Crystal; System; Method; Remark; Smallest bonded Ru–Ru distance [Å]; Largest bonded Ru–Ru distance [Å]; Shortest Ru–O bond length to the adsorbate [Å]; Length of the longest ruthenium–oxygen bond to the adsorbed species [Å]
uncovered (0001) face of ruthenium; "surface Ru atom (bonded to 9 Ru, and to 2 O of the adsorbate; 0.1 Å above the adsorbate-free surface's top heavy atom; one of 2 alike) beside reacted O3 (split into 3 × O (on Ru)), surface concentration Γ = 0.99 nm⁻²"; r²SCAN+rVV10; other products may be lower; 2.62; 2.85; 2.01; 2.03